First-principles data

PBEsol on rescaled r²SCAN geometries predicts that the N-N pair (interstitial N) in Cu (Fm-3m) (108-site supercell, 3.71 Å apart, sharing 1 host neighbour, each N beside 6 Cu) (remark: not checked against measurements) has a binding energy (positive if they attract) of 0.124 eV.
r²SCAN+rVV10 gives the band of the rock of CH3 bonded to Si (mixed with the antisymmetric Si-C stretch of CH3 bonded to Si; the 2nd highest in wavenumber of 3 such; 2 modes per cell) at the reacting site after the step O-H* + SiMe3(NMe2) → O-SiMe3* + HNMe2 on hydroxylated bixbyite-type In₂O₃(111) (3.4 bridging OH nm⁻²) (1.8 nm² cell) (remark: not checked against measurements; noisy force constants; the product may have lower forms) an infrared intensity (per cell, field normal to the surface) of 3.5 km/mol.
HSE06-D3(BJ)//r²SCAN+rVV10 predicts that the reaction [C6H6N]* + HfCp2Cl2 → Cl* + [C6H6N]Hf(C5H5)2Cl (HfCp2Cl2 = dichlorobis(cyclopentadienyl)hafnium) at a full inhibitor layer of aniline (bound by aniline + OH* → C6H6N* + H2O; 4.2 per nm²), less one molecule per cell, on amorphous HfO2 with 6.7 OH per nm² (1.19 nm² cell) (remark: not checked against measurements; from a constrained structure, not a true saddle; one patch of a glass that a learned potential made) has a transition-state energy (relative to the separated reactants) of 1.22 eV and an activation barrier (from the adsorbed state) of 2.25 eV.
LAK + Landauer transport gives H-decorated Σ5 (210)[001] symmetric tilt GB in face-centred cubic Rh (interstitial, 3.1 solute atoms per nm²) (remark: the same calculation in r2SCAN missed its lab check on pure metals' clean boundaries; may not be converged) a specific resistance added to the clean boundary's of 0.003 fΩ m², a specific resistance of 0.305 fΩ m², a mean electron reflection probability of 42.0 % and a Landauer conductance per area of 1.376 ×10¹⁵ S/m².